compound, symmetry, case, method, remark, result
Al3Sc, "Pm-3m, #221", "(211) facet, outer planes as cut: Al2/AlSc/Al2/AlSc at depths of 0.0/0.8/1.7/2.5 Å", RPBE//rev-vdW-DF2, not checked against measurements, surface formation energy (at mid-range chemical potentials) 1.31 J/m2
the gas-phase reaction RuBr4 → RuBr3 + Br, -, -, a collision-limit estimate on ωB97M-V//PBE0-D3(BJ), "not checked against measurements; unsure, as CCSD(T) disagrees", upper-limit estimate of log10(k∞ / s⁻¹) at T = 200 °C -1.7; upper-limit estimate of log10(k∞ / s⁻¹) at T = 300 °C 1.8; upper-limit estimate of log10(k∞ / s⁻¹) at T = 400 °C 4.3
ionizing collision of an electron with a free PO2Br molecule producing POBr + O⁺ + 2e, -, -, r2SCAN-D4//ωB97X-D3(BJ), not checked against measurements, thermochemical threshold Eth(0 K) 18.73 eV
amorphous Ga-Zn-O with Ga:Zn = 2:1, -, "Zn atom (bonded to 4 O; 2.19 Å from the defect) at an O vacancy holding one H (charge +1; as H on metal; the missing O was bonded to 2 Ga and 1 Zn; nearest metals Ga at 1.8 Å, Zn at 2.2 Å, Ga at 2.8 Å, Ga at 3.1 Å and Ga at 3.3 Å)", r²SCAN, such values missed their lab check; a learned potential made the glass, ⁶⁷Zn quadrupole coupling constant (C_Q) -27.2 MHz; asymmetry parameter η of the electric field gradient tensor 0.32
gaseous V(O)H2, -, name: dihydridooxovanadium, ωB97X-D3(BJ), -, "ω_1 (harmonic, 6 modes in ascending order) 495 cm⁻¹; ω_2 (harmonic, 6 modes in ascending order) 519 cm⁻¹; ω_3 (harmonic, 6 modes in ascending order) 625 cm⁻¹; ω_4 (harmonic, 6 modes in ascending order) 1167 cm⁻¹; ω_5 (harmonic, 6 modes in ascending order) 1793 cm⁻¹; ω_6 (harmonic, 6 modes in ascending order) 1848 cm⁻¹"
scandium-doped In2O3 (Ia-3) with [Sc_In] = 1.9×10²¹ cm⁻³ (6.25% of that sublattice), -, "periodic array of neutral dopants, site beside 6 O, at the undoped r2SCAN lattice, site symmetry 2, no spin-orbit coupling", LAK on r2SCAN geometries, "the same calculation in HSE06 missed its lab check; another form is close in energy, and other methods may prefer it", "theoretical bandgap shift upon doping, measured between the host-like band edges 0.183 eV"
Si(100) (2×1) reconstructed surface with every dimer atom capped by one H, -, "SiH2I2 adsorbed, 1.18 nm² cell, gas at 10 Pa", transition-state theory on optB88-vdW//r2SCAN+rVV10, not checked against measurements, "base-10 logarithm of the equilibrium fractional coverage of the intact adsorbate at 250 °C, without reactions -9.0"
ZnF2(110), -, "reaction Zn(HCOO)2* → Zn vacancy + Zn(HCOO)2(g) at a top Zn atom (originally bonded to 5 F), 1.65 nm² cell", r2SCAN+rVV10, not checked against measurements; a state may be metastable, energy cost of releasing the etch product from the surface into the gas phase 4.29 eV
gas-phase reaction Al(CH3)3 + B(OH)(OSiH3)2 → Al(OB(OSiH3)2)(CH3)2 + CH4, -, second reactant: a molecular model of boron's hydroxyl; surface modeled: silica, ωB97M-V//ωB97X-D3(BJ), -, Eckart tunnelling correction κ for the highest-energy TS at 100 °C 1; Eckart tunnelling correction κ for the highest-energy TS at 200 °C 1; Eckart tunnelling correction κ for the highest-energy TS at 300 °C 1; Eckart tunnelling correction κ for the highest-energy TS at 400 °C 1
"hexagonal SiC (4H, P6₃mc) containing 7.6×10²⁰ P atoms/cm³ in place of 1.56% of the Si atoms", -, "periodic array of neutral dopants, site beside 4 C (quasi-cubic), at the undoped r2SCAN lattice, site symmetry 3m, no spin-orbit coupling", HSE06 on r2SCAN geometries, "not checked against measurements; another form is close in energy, and other methods may prefer it", Fermi energy measured from the bottom of the conduction band for rigid filling of the undoped host bands with as many electrons 0.288 eV; density of states at EF with the host bands unperturbed and EF shifted to give the same electron concentration 5.6e+21 per eV per cm³
amorphous InGaZnO4 with 6.9 OH groups per square nanometer, -, "reaction O-H* + O-ZrCl3* → (O)2ZrCl2* + HCl (later ligand exchange; following O-H* + ZrCl4 → O-ZrCl3* + HCl; the grafted Zr is bonded to one O and one OH of the surface), 1.16 nm² cell", HSE06-D3(BJ)//r2SCAN+rVV10, r2SCAN+rVV10 missed its lab check on barriers; a higher saddle may lie on the way; a lower path may exist; no saddle was found; one patch of a glass that a learned potential made, Ea 1.49 eV
gaseous MoCl(CO)4⁺, -, "singlet, cation of: tetracarbonylchloromolybdenum", ωB97X-D3(BJ), a ground state's spin is unsure, distance between the molybdenum and chlorine atoms 2.226 Å; shortest centre–ligand Mo–C bond distance 2.002 Å; largest Mo–C separation between centre and ligand 2.086 Å; minimum bond angle θ(C–Mo–C) 73 degrees; widest C–Mo–C angle 119 degrees; smallest carbon–molybdenum–chlorine angle 98 degrees